Simulation summary

Crystal	Symmetry	Case	Theory	Remark	Result
Sc₂IrCo	Fm3̄m, cubic	-	HSE06	-	N(E) within ~0.4 eV of EF 0.351 states/eV per atom; spin polarization around the Fermi energy -18.08 %; maximum spin magnetic moment on a single atom 1.571 μ_B
LaPtSn	P31m, trigonal	In(Sn), on 1 of 9 sublattice sites	HSE06	-	N(E) within ~0.4 eV of EF 0.227 states/eV per atom
Sn₃Ge₈Si₃	Cm, monoclinic	Ga(Ge) (site 5 of 8), on 1 of 16 sublattice sites	r²SCAN	-	N(E) within ~0.4 eV of EF 0.123 states/eV per atom
TaTi₉Rh₆	P4/mmm, tetragonal	intermediate pair	r2SCAN+SOC	-	N(E) within ~0.4 eV of EF 0.831 states/eV per atom
HfTi9Ge6	P312	As substituting for Ge, 1 in 12	SOGGA	-	N(E) within ~0.4 eV of EF 0.785 states/eV per atom
PtIn2	Fm-3m	Hf substituting for Pt, 1 in 8	r²SCAN	-	N(E) within ~0.4 eV of EF 0.399 states/eV per atom
TaMn4Cr	Amm2	-	r²SCAN	doubtful	N(E) within ~0.4 eV of EF 0.616 states/eV per atom; spin polarization around the Fermi energy -15.17 %; maximum spin magnetic moment on a single atom 3.713 μ_B; enthalpy of mixing ΔH_mix from the Cmmm end members TaCr₅ and TaMn₅ -86.81 meV per atom
La₂MnPt₃As₄	P4̄m2, tetragonal	-	PBEsol	not the ground state	N(E) within ~0.4 eV of EF 0.506 states/eV per atom; spin polarization around the Fermi energy -32.93 %; maximum spin magnetic moment on a single atom 3.371 μ_B
Ag₂IrF₆	P3̄1m, trigonal	Oᵢ⁰, cell size N_atoms = 27	PBEsol	doubtful: the cell isn't fully relaxed	N(E) within ~0.4 eV of EF 0.498 states/eV per atom; spin polarization around the Fermi energy -40.89 %; net spin magnetisation per cell 0.986 μ_B; maximum spin magnetic moment on a single atom 0.613 μ_B
BaGa₄Al₃	P4/mmm, tetragonal	-	PBEsol+D3(BJ)	-	N(E) within ~0.4 eV of EF 0.288 states/eV per atom; GH 39.19 GPa; modulus of elasticity (Hill average) 97.83 GPa; elastic constant C11 108.8 GPa; elastic constant C12 44.13 GPa; elastic constant C13 35.08 GPa
ordered W₀.₂Mo₀.₈Rh	P4/mmm, tetragonal	Hf(Mo) (site 2 of 2), 12.5% Hf substitution	r²SCAN	-	N(E) within ~0.4 eV of EF 0.646 states/eV per atom
V₂Mo₂Al₃	R3̄m, rhombohedral	Mo(Al)⁰ (14-fold site), cell size N_atoms = 28	vdW-DF-C09	-	N(E) within ~0.4 eV of EF 0.681 states/eV per atom
Ir₇Zn	Fm3̄m, cubic	V(Zn)⁰, cell size N_atoms = 32	HSE06	-	N(E) within ~0.4 eV of EF 0.619 states/eV per atom
TaMoC2	P3	Nb substituting for Ta (site 1 of 3), 1 in 9	SCAN	-	N(E) within ~0.4 eV of EF 0.297 states/eV per atom
Au₄Cu₄Ge	I4/mmm, tetragonal	Ga(Au), on 1 of 12 sublattice sites	r²SCAN	-	N(E) within ~0.4 eV of EF 0.302 states/eV per atom
MoAl5	R-3c	Ni substituting for Al (next to 9 Al and 3 Mo), 1 in 40	r²SCAN	-	N(E) within ~0.4 eV of EF 0.224 states/eV per atom